First-principles data

formula  space group  expt.  method  remark  energy of formation [eV per atom]
tetragonal AgCa₅Pd₄  #123  -  r2SCAN+D3(BJ)-ATM  doubtful: it includes the strain energy of another functional's geometry  -0.60
tetragonal Fe₂Pb₃Rh₈SnZn₂  #139  -  BEEF-vdW  doubtful: it includes the strain energy of another functional's geometry  -0.10
monoclinic Ni₂Zr₅  #15  -  SevenNet-0 (machine-learned potential)  -  -0.21
rhombohedral ordered IrSbSe₀.₇₅S₀.₂₅  #146  -  DFT-r2SCAN  -  -0.56
tetragonal Pt₅ScZn₄  #123  -  DFT-r2SCAN  -  -0.76
MgGaAlSe2TeS  P1  -  DFT-HSE06  -  -0.96
rhombohedral Al₂Ga₄N₃P₃  #146  -  DFT-HSE06  doubtful: it includes the strain energy of another functional's geometry  -0.46
β-lead dioxide  -  formation enthalpy -276.6 kJ/mol (tetragonal, 293 K)  DFT-PBEsol  -  -0.91
tetragonal AgCdS₄TlZn  #82  -  MACE-MPA-0 (machine-learned potential)  -  -0.43
In2CdGeSe4  I-42m  -  DFT-PBEsol  -  -0.33
cubic AsBaCu  #198  -  AM05  doubtful: it includes the strain energy of another functional's geometry  -0.72
tetragonal Ag₂Cl₄CuLi  #121  -  rSCAN  doubtful: it includes the strain energy of another functional's geometry  -0.93
CdSnO3  R-3c  -  MACE-MPA-0 (machine-learned potential)  -  -1.55
tetragonal AuCu₃PdPt  #139  -  DFT (LDA)  doubtful: it includes the strain energy of another functional's geometry  -0.06
hexagonal Cu₃Zr  #194  -  PET-MAD-S 1.6 (machine-learned potential)  -  -0.09
Ta4Mn6NiAu  P-3m1  -  DFT-r2SCAN  doubtful: a missing or small moment may come from starting with too little spin, or none  0.03
orthorhombic FePt₂Zr₅  #55  -  PET-OMat-S (machine-learned potential)  -  -0.60
Ag6ZnSn2  Immm  -  TM  doubtful: it includes the strain energy of another functional's geometry  0.03
SrAgTaS4  P21/m  -  WC  doubtful: it includes the strain energy of another functional's geometry  -1.04
cubic Al₁₆Ir₇Ti₆  #225  -  mBEEF  -  -0.86
monoclinic PtRhSr₄  #15  -  SevenNet-l3i5 (machine-learned potential)  -  -0.47
orthorhombic AgAu₂CuSn₂  #71  -  PET-OMat-S (machine-learned potential)  -  -0.10
tetragonal Al₃NiPtRh  #99  -  DFT-r2SCAN  doubtful: it includes the strain energy of another functional's geometry  -0.94
orthorhombic CaMg₂S₃  #71  -  DFT-PBEsol  -  -1.71